compound & symmetry & method & remark & ΔE_f [eV/atom] \\
\hline
Pt2Pd2Ni5 & C2/m & MACE-MPA-0 (machine-learned potential) & - & -0.03 \\
Al6NAs5 & R3 & PBEsol+D3(BJ) & doubtful: it includes the strain energy of another functional's geometry & -0.45 \\
Sc5InN6 & P4/mmm & WC & doubtful: it includes the strain energy of another functional's geometry & -1.71 \\
Ga2AlNP2 & P3m1 & PBEsol & - & -0.33 \\